DFT results

GGA-PBEsol predicts that a neutral Zr-on-Al antisite defect (14-fold site) in monoclinic Al₈Fe₄Zr (C2/m, #12) (26-atom simulation cell) (remark: doubtful: it relaxed to a cell whose proportions differ from the given one's by over 8%) has a density of states within about 0.4 eV of the Fermi energy of 0.573 states/eV per atom, a spin polarisation of the electronic states near the Fermi level of -16.26 %, a total magnetic moment per cell of 8.927 μ_B and a largest atomic spin magnetic moment of 1.317 μ_B.

r2SCAN meta-GGA predicts that a S-on-N substitution in cubic NZr₄ (Pm3̄m, #221) (sublattice concentration 1/8) has a density of states within about 0.4 eV of the Fermi energy of 0.787 states/eV per atom.